Simulation summary

[r²SCAN+rVV10] clean (110) surface of tungsten, reaction Hf(NMe2)4 → Hf(NMe2)3* + NMe2* (Hf(NMe2)4 = tetrakis(dimethylamido)hafnium) at a full inhibitor layer of (tert-butyl)(dimethylamino)dimethylsilane (bound by SiMe2(tBu)(NMe2) → SiC8H20N* + ½ H2; 2.0 per nm²), 1.48 nm² supercell (remark: the inhibitors move aside, over an unknown barrier): q_Bader of the reacting W atom at the transition state = 0.21 e, q_Bader of the reacting Hf atom at the transition state = 2.35 e, q_Bader of the reacting N atom at the transition state = -1.15 e